First-principles data

| Crystal | Symmetry | Case | Functional | Calculated band gap [eV] |
|---|---|---|---|---|
| ZnSiN2 | P3m1 | +3.6% biaxial strain in the (0001) plane | PBE0@PBE | 2.54 |
| Hg5S3Se2 | Cm | - | PBEsol | 0.00 |